{"formula": "L10 NiFe", "sg": "P4/mmm", "xc": "LDA (VWN)", "mean density of states in a window of roughly ±0.4 eV centred on EF [states/eV per atom]": 0.886, "spin polarization near EF [%]": -32.51, "largest local magnetic moment (spin contribution) [μ_B]": 2.578, "expt.": "Fe0.5Ni0.5 (alloy, Fm-3m): ordered moment 2.54 μB (single crystal, for Fe, 300 K, disordered, neutron scattering)"}
{"formula": "BiSnSbTe4", "case": "two-dimensional (2D) nanosheet, two layers, parallel, Te over a deeper Te", "xc": "rev-vdW-DF2", "remark": "doubtful", "electron affinity [eV]": 4.53}
{"formula": "Hf2S2TeSe", "sg": "P2/m", "case": "2 + 2 superlattice", "xc": "DFT-HSE06", "theoretical band gap [eV]": 0.00}
{"formula": "ZrHfCN", "sg": "Pm", "case": "2 + 2 superlattice", "xc": "DFT-PBE", "mean density of states in a window of roughly ±0.4 eV centred on EF [states/eV per atom]": 0.249}
{"formula": "Sn-Pb compound SnPb", "sg": "P4/nmm", "case": "2 + 2 superlattice", "xc": "PET-OMat-S (machine-learned potential)", "average volume per atom [A^3/atom]": 30.0}
{"formula": "InGaS2", "case": "sheet, two layers, parallel, S over S", "xc": "PBE+D3(BJ)", "remark": "doubtful", "electron affinity [eV]": 4.79}
{"formula": "Fe-Pd-Pt-Ni compound Fe4PdPtNi2", "sg": "P4/mmm", "case": "2 + 2 superlattice", "xc": "DFT-PBEsol", "magnetic moment [μ_B/atom]": 1.62}
{"formula": "FeMnS2O8", "sg": "Amm2", "case": "2 + 2 superlattice", "xc": "PBE+U", "average electron effective mass [m_e]": 8.12}
{"formula": "WS2", "case": "sheet", "xc": "PBE+D3(BJ)", "ionization potential [eV]": 5.65}
{"formula": "WSeTe", "case": "two-dimensional (2D) nanosheet, two layers, turned 180°, Te over W", "xc": "HSE06@PBE", "theoretical band gap [eV]": 1.31}
{"formula": "MnFeCo4Ni2", "sg": "P3m1", "case": "1 + 1 superlattice", "xc": "SevenNet-0 (machine-learned potential)", "elastic stiffness c44 [GPa]": 70.71, "ν_VRH": 0.343, "longitudinal sound velocity vl (polycrystalline) [km/s]": 5.819, "speed of sound (shear waves, polycrystal) [km/s]": 2.842, "ΘD (elastic) [K]": 431.5}
{"formula": "Ca2AsH", "sg": "P4/mmm", "xc": "LDA (VWN)", "theoretical band gap [eV]": 0.00}
{"formula": "Cd2TeSe", "sg": "P3m1", "xc": "DFT-PBEsol", "theoretical band gap [eV]": 0.15}
{"formula": "Pt2Ti2GeSi", "sg": "P-4m2", "xc": "BLYP", "theoretical band gap [eV]": 0.87}
{"formula": "La2SbO2", "sg": "I4/mmm", "xc": "DFT-PBEsol", "average volume per atom [A^3/atom]": 22.2}
{"formula": "PtS2", "case": "sheet, two layers, parallel, S over a deeper S", "xc": "HSE06@PBE", "remark": "doubtful: the step to a band edge, which was taken from another method's bands, may not hold here", "theoretical band gap [eV]": 1.30}
{"formula": "Ta2LaCeSeS", "sg": "P4mm", "case": "1 + 1 superlattice", "xc": "MS2", "mean density of states in a window of roughly ±0.4 eV centred on EF [states/eV per atom]": 1.257}
{"formula": "Ga2TeSe", "case": "two-dimensional (2D) nanosheet, two layers, turned 180°, Te over Ga", "xc": "DFT-PBE", "theoretical smallest valence-to-conduction band gap at the same k-point [eV]": 0.929}
{"formula": "vanadium tin sulfide (VSnS4)", "sg": "P-3m1", "xc": "RPBE", "remark": "doubtful: it includes the strain energy of another functional's geometry", "formation enthalpy [eV/atom]": -0.41}
{"formula": "SnMgGe2N4", "sg": "Cm", "xc": "PET-OMAD-S (machine-learned potential)", "formation enthalpy [eV/atom]": -0.20}
{"formula": "magnesium indium germanide (Mg3In3Ge2)", "sg": "Pm", "xc": "DFT-PBE", "average volume per atom [A^3/atom]": 22.8}
{"formula": "Y-Ir-Al compound YIrAl", "sg": "Imma", "xc": "DFT-PBE", "mean density of states in a window of roughly ±0.4 eV centred on EF [states/eV per atom]": 0.636}
{"formula": "VTeSe", "case": "two-dimensional (2D) nanosheet, two layers, turned 180°, Se over a hollow", "xc": "vdW-DF", "largest local magnetic moment (spin contribution) [μ_B]": 0.986}
{"formula": "NiCoCrTiSb2", "sg": "R3m", "case": "1 + 1 superlattice", "xc": "SevenNet-l3i5 (machine-learned potential)", "elastic stiffness c44 [GPa]": 46.64, "highest Γ-point phonon frequency of the simulation cell [cm⁻¹]": 239.1}
{"formula": "magnesium cadmium oxide (MgCdO2)", "sg": "P-4m2", "xc": "DFT-HSE06", "theoretical band gap [eV]": 2.51}
{"formula": "Co-Pd-Pt-Ni compound Co2PdPtNi2", "sg": "P3m1", "case": "1 + 1 superlattice", "xc": "DFT-PBEsol", "formation enthalpy [eV/atom]": 0.05}
{"formula": "TaN", "sg": "I41md", "xc": "SCAN", "remark": "doubtful: it includes the strain energy of another functional's geometry", "formation enthalpy [eV/atom]": -1.25, "expt.": "TaN (phase not stated): formation enthalpy -251 kJ/mol (single crystal, 298 K)"}
{"formula": "BiSbSe2Te", "case": "sheet, two layers, parallel, Se over Sb", "xc": "PBEsol+D3", "ionization potential [eV]": 5.38}
{"formula": "tin sulfide (SnS2)", "case": "two-dimensional (2D) nanosheet, two layers, parallel, S over a deeper S", "xc": "PBE+D3(BJ)", "adhesion energy between the two layers [J/m²]": 0.305}
{"formula": "indium sulfide (InS)", "case": "two-dimensional (2D) nanosheet, two layers, parallel, S over S", "xc": "PBEsol+D3", "ionization potential [eV]": 6.33}
{"formula": "silver aluminum gallium telluride (Ag2AlGaTe4)", "sg": "P3m1", "case": "1 + 1 superlattice", "xc": "DFT (LDA)", "average volume per atom [A^3/atom]": 29.6}
{"formula": "Nb-Ir-Au compound Nb6IrAu", "sg": "P-4m2", "case": "2 + 2 superlattice", "xc": "PET-MAD-S 1.6 (machine-learned potential)", "formation enthalpy [eV/atom]": -0.29}